{"formula": "bare (100) face of copper", "case": "reaction [C6H6N]* + MoCl5 → Cl* + [C6H6N]MoCl4* at a full inhibitor layer of aniline (bound by aniline → C6H6N* + ½ H2; 3.9 per nm²), 1.01 nm² surface unit cell", "xc": "r²SCAN+rVV10", "Bader charge of the reacting Cu atom at the transition state [e]": 0.17, "Bader charge of the reacting N atom at the transition state [e]": -1.18, "Bader charge of the reacting Mo atom at the transition state [e]": 1.81, "Bader charge of the reacting Cl atom at the transition state [e]": -0.56}